r²SCAN predicts that the (114) surface plane of Al1 Au3 Pd4 in I4/mmm, tetragonal has an E_surf of 1.27 J m⁻².
r²SCAN predicts that the (201) surface plane of Ge3 Pt2 in Pnma, orthorhombic has an E_surf of 1.15 J m⁻².
r2SCAN+rVV10 predicts that the (102) surface plane of O1 P1 Y1 Zn1 in P4/nmm, tetragonal has an E_surf of 0.98 J m⁻².
r²SCAN gives the (102) surface plane of Ba1 Mg6 Si2 in P4/mmm, tetragonal an E_surf of 0.73 J m⁻².
r²SCAN predicts that the (310) surface plane of Al1 Th2 in I4/mcm, tetragonal has an E_surf of 1.36 J m⁻².
r2SCAN+rVV10 predicts that the (211) surface plane of Ba3 Mg1 O1 in Pm-3m, cubic has an E_surf of 0.49 J m⁻².
r²SCAN predicts that the (112) surface plane of Ga2 Nb5 Sb1 in I4/mcm, tetragonal has an E_surf of 2.10 J m⁻².
r²SCAN predicts that the (31-1) surface plane of ordered Ta3W1.5Mo0.5 in P2_1/m, monoclinic has an E_surf of 2.90 J m⁻².
r²SCAN predicts that the (001) surface plane of Al1 Ni2 Y2 in Immm, orthorhombic (spin polarization neglected) has an E_surf of 1.26 J m⁻².
r2SCAN+rVV10 predicts that the (100) surface plane of Sb1 Sc1 in Pm-3m, cubic (remark: perhaps lowered by a distortion) has an E_surf of 0.46 J m⁻².
r²SCAN gives the (211) surface of A15 Nb3Pt in Pm-3n an E_surf of 2.54 J m⁻².
r²SCAN gives the (010) surface of AgHgGaS3 in Cm an E_surf of 0.27 J m⁻².
r²SCAN gives the (-111) surface of CuGa8(BF4)7F4 in P1 (remark: perhaps lowered by a distortion) an E_surf of 0.10 J m⁻².
r²SCAN predicts that the (101) surface plane of Ge3 Ni1 Pr1 in Cmmm, orthorhombic (spin polarization neglected) has an E_surf of 1.21 J m⁻².
r²SCAN gives the (10-1) surface of Y3BiS6 in P21/m an E_surf of 0.52 J m⁻².
r²SCAN gives the (121) surface plane of Ru1 Si1 Ti1 in Ima2, orthorhombic an E_surf of 2.52 J m⁻².